First-principles data

| compound | symmetry | case | theory | remark | result |
|---|---|---|---|---|---|
| Al2 As3 Ga1 | #156 | neutral missing aluminum atom (V_Al) (site 1 of 2), under +1% of biaxial strain in the (0001) plane ({111} on the underlying cubic axes), 54-atom cell | PBEsol | doubtful | M_tot per cell 0.498 μ_B; largest local magnetic moment (spin contribution) 0.062 μ_B |
| Cd2 Mg1 S4 Zn1 | #38 | - | MACE-MPA-0 (machine-learned potential) | - | G_H 16.14 GPa; E_Hill 43.70 GPa; highest Γ-point phonon frequency of the simulation cell 333.9 cm⁻¹; ν_H 0.354; isotropic aggregate V_P 4.421 km/s; v_t (polycrystal) 2.104 km/s |
| Ge2 Pd1 Pt1(010) surface | #26 | 12.3 Å film | r2SCAN | doubtful: it includes the strain energy of another functional's geometry | γ_surf 1.72 J m-2 |
| tetragonal CaWO4(001) surface | - | 8.6 Å film | PBEsol | - | E_vac − E_CBM 3.62 eV |
| Fe2Co2PtNi | Amm2 | - | PBEsol | - | cell volume per atom 11.6 Å3/atom |
| Cu1 Ni3 Sn2(001) surface | #71 | 19.1 Å film | MACE-MPA-0 (machine-learned potential) | - | γ_surf 0.83 J m-2 |
| O4 W1 Zr1 | #7 | - | optB88-vdW | - | mean density of states in a window of roughly ±0.4 eV centred on E_F 0.379 states/eV per atom |
| Hf1 S2 Se2 Sn1 | #10 | isolated sheet, 2 layers | r2SCAN+rVV10 | - | calculated smallest valence-to-conduction band gap at the same k-point 1.063 eV |